crystal  space group  functional  calculated bandgap energy [eV]
SrBiCoSbO6  P-1  r2SCAN+U  3.4